{"formula": "rhombohedral RbSbTe₂", "sg": "No. 166", "case": "point defect Se_Te, 1 in every 14 substituted", "xc": "hybrid DFT (HSE06)", "calculated largest Eg near the Fermi energy [eV]": 1.127, "calculated highest occupied to lowest unoccupied eigenvalue gap [eV]": 1.127}
{"formula": "triclinic K₄AsP₃H₄", "sg": "No. 1", "xc": "r²SCAN50", "remark": "doubtful: it includes the strain energy of another functional's geometry", "ΔE_mix vs. P1 KPH and P1 KAsH [meV/atom]": 2.798}
{"formula": "CdHg4SSe4", "sg": "I-4m2", "case": "(100) surface, 8.6 Å film", "xc": "PET-OMat-S (machine-learned potential)", "surface energy [J/m²]": 0.14}
{"formula": "monoclinic gold tin antimonide (AuSn₃Sb)", "sg": "No. 14", "case": "(001) surface plane, 17.8 Å thick", "xc": "hybrid DFT (HSE06)", "remark": "doubtful: it includes the strain energy of another functional's geometry", "surface energy [J/m²]": 0.29}
{"formula": "Cs2Se", "sg": "Fdd2", "case": "(010) surface, 19.2 Å film", "xc": "hybrid DFT (HSE06)", "calculated bandgap energy [eV]": 2.31}
{"formula": "VWGeSi3", "sg": "Amm2", "xc": "MACE-MPA-0 (machine-learned potential)", "atomic volume [Å^3/atom]": 13.6}
{"formula": "GeSi3", "sg": "Pm", "case": "As substituting for Ge (next to 4 Si), 1 in 8", "xc": "DFT (r2SCAN)", "lattice constant a [Å]": 6.733, "cell length b [Å]": 3.869, "lattice constant c [Å]": 12.74, "doped-site bond distance d_avg, averaged over the 4 nearest neighbours [Å]": 2.441, "volumetric strain based on volume per atom [%]": 0.010}
{"formula": "Ag5Zn2Ga4", "sg": "P-1", "xc": "DFT (LDA)", "DOS within ~0.4 eV of EF [states/eV per atom]": 0.277}
{"formula": "Ir2Rh", "sg": "Immm", "case": "Pd substituting for Rh, 1 in 9", "xc": "HISS", "DOS within ~0.4 eV of EF [states/eV per atom]": 0.670}
{"formula": "monoclinic LaSeO₃F", "sg": "No. 11", "case": "(010) surface plane, 7.4 Å thick", "xc": "DFT-PBEsol", "remark": "doubtful: the cells may differ in a second way, such as a distortion that only some of them made, so their differences needn't come from the stated change", "calculated bandgap energy [eV]": 4.27}
{"formula": "hexagonal pentatitanium trisilicide (Ti₅Si₃)", "sg": "No. 193", "xc": "HSE12", "DOS within ~0.4 eV of EF [states/eV per atom]": 0.356}
{"formula": "orthorhombic indium manganese fluoride (InMnF₃)", "sg": "No. 40", "case": "(100) surface plane, 8.1 Å thick", "xc": "TASK", "remark": "not the ground state", "net magnetic moment μ [μB per atom]": 1.00}
{"formula": "CrIr", "sg": "P-6m2", "case": "Pd substituting for Ir, 1 in 18", "xc": "DFT (r2SCAN)", "DOS within ~0.4 eV of EF [states/eV per atom]": 0.914}
{"formula": "trigonal Ba₃CaGe₂O₈", "sg": "No. 164", "case": "point defect Se_O (2-fold site), 1 in every 16 substituted", "xc": "DFT-PBEsol", "remark": "doubtful: two programs disagree under PBEsol", "ΔE_sub [eV]": 3.05}
{"formula": "hexagonal intermetallic TiPdAl", "sg": "No. 194", "case": "(101̄0) surface plane, 3.8 Å thick", "xc": "r²SCAN+SOC", "electron work function [eV]": 4.54}
{"formula": "tetragonal calcium ruthenium oxide (Ca₂Ru₂O₇)", "sg": "No. 141", "case": "point defect Ta_Ru, 1 in every 8 substituted", "xc": "MACE-MPA-0 (machine-learned potential)", "ΔE_sub [eV]": -6.99}
{"formula": "tetragonal gold tin phosphide (AuSn₅P₄)", "sg": "No. 139", "case": "(100) surface plane, 3.9 Å thick", "xc": "HSEsol", "calculated bandgap energy [eV]": 0.00}
{"formula": "Ru2Co", "sg": "P-3m1", "case": "Fe substituting for Ru, 1 in 18", "xc": "r²SCAN+rVV10", "remark": "doubtful: it includes the strain energy of another functional's geometry", "ΔE_sub [eV]": -0.13}
{"formula": "rhombohedral intermetallic Sc₄Ru₃Ga", "sg": "No. 166", "case": "(101̄0) surface plane, 3.9 Å thick", "xc": "r²SCAN+SOC", "DOS within ~0.2 eV of EF [states/eV per atom]": 0.650}
{"formula": "cubic intermetallic Au₃Cu", "sg": "No. 221", "case": "point defect Al_Au, 1 in every 24 substituted", "xc": "HISS", "DOS within ~0.4 eV of EF [states/eV per atom]": 0.240}
{"formula": "Fe4Co3Pd", "sg": "I4/mmm", "xc": "PBEsol+SOC", "calculated bandgap energy [eV]": 0.00}
{"formula": "hexagonal intermetallic Y₃PtPd₂Sn₃", "sg": "No. 189", "xc": "HSEsol", "calculated bandgap energy [eV]": 0.00}
{"formula": "tetragonal CaRh₂GeP", "sg": "No. 107", "xc": "DFT-PBEsol", "single-crystal elastic constant C33 [GPa]": 183.6, "single-crystal elastic constant C44 [GPa]": 66.88, "νH": 0.276, "isotropic aggregate VP [km s⁻¹]": 5.580, "shear sound speed (polycrystalline) [km s⁻¹]": 3.106, "Debye temperature derived from elastic moduli [K]": 405.0}
{"formula": "intermetallic PdAu₄Ag₃", "case": "(100)-oriented slab, film thickness ca. 10 Å, Miller indices {110} referred to the underlying tetragonal lattice", "xc": "hybrid DFT (HSE06)", "DOS within ~0.2 eV of EF [states/eV per atom]": 0.194}